Within r²SCAN+rVV10 shifted to the HSE06 gap, C₂₀H₁₅NO in P1̄ is found to have a 589 nm refractive index along an indicatrix axis inclined at 18° to a of 1.70, an index of refraction at 589 nm along a principal axis tilted 23° from b of 2.28 and a refractive index at 35° from [001] at a wavelength of 589 nm of 2.45.
ZnPt₆Ti₅ in Immm was studied in r2SCAN, where its bare plasma frequency ω_pl equals 2.88 eV, its rms Fermi velocity ⟨v_F²⟩^(1/2) equals 2.73 ×10⁵ m/s, its ρλ equals 18.7 ×10⁻¹⁶ Ω m², its lowest plasma frequency ω_p equals 2.55 eV, its largest intraband plasma frequency equals 3.26 eV and its resistivity scaling figure of merit ρλ for the best axis equals 13.0 ×10⁻¹⁶ Ω m².